Computed values

compound & space group & system & method & electron affinity [eV] & measured \\
\hline
lead monoselenide (PbSe) & P63/mmc & (10-10) surface plane, 10.9 Å thin film & DFT-HSE06 & 4.18 & PbSe (Fm-3m): electron affinity 4.2 eV \\
cesium bismuth fluoride (CsBi2F7) & Cmmm & (100) surface plane, 14.5 Å thin film & OFR2 & 2.82 & - \\
mercury zinc sulfide (Hg3ZnS4) & Cm & (010) surface plane, 8.1 Å thin film & DFT-PBEsol & 4.69 & - \\
(11-20)-oriented CdInPS surface & R3m & 4.1 Å thin film & AM05 & 3.40 & - \\
(010)-oriented CsTlTeSe2 surface & C2/m & 8.1 Å thin film & MS1 & 3.53 & - \\
scandium gallium aluminum nitride (Sc2Ga3AlN6) & Cmmm & (010) surface plane, 12.8 Å thin film & sX-LDA & 3.16 & - \\
ScCuSe2 & P3m1 & (11-20) surface, 3.9 Å film & DFT-PBEsol & 3.90 & - \\
HfNAt & Pmmn & sheet, 2 layers & sX-LDA & 4.32 & - \\
(11-20)-oriented FrPbCO3F surface & P-6m2 & 13.5 Å thin film & DFT-r2SCAN & 1.79 & - \\
Li4BaBi2 intermetallic & R-3m & (10-11) surface plane, 12.4 Å thin film & DFT-PBEsol & 2.46 & - \\
mercury indium selenide (Hg2InSe) & C2/m & (110) surface plane, 7.8 Å thin film & DFT-r2SCAN & 4.02 & - \\
gallium aluminum antimonide (Ga2AlSb3) & Cmc21 & (100) surface plane, 6.5 Å thin film & r²SCAN+D3(BJ)-ATM & 4.35 & - \\